Simulation summary

| Formula | Symmetry | Functional | Electric field gradient Vzz at K [×10²¹ V/m²] | Asymmetry parameter of the electric field gradient at K | abs(CQ) for K [MHz] | Highest ν_NQR(K) [MHz] | Electric field gradient Vzz at Ca [×10²¹ V/m²] | Asymmetry parameter of the electric field gradient at Ca |
|---|---|---|---|---|---|---|---|---|
| K2CaPbCl6 | P2_1/c, No. 14 | r2SCAN+rVV10 | -0.98 | 0.72 | 1.43 | 0.776 | 0.35 | 0.47 |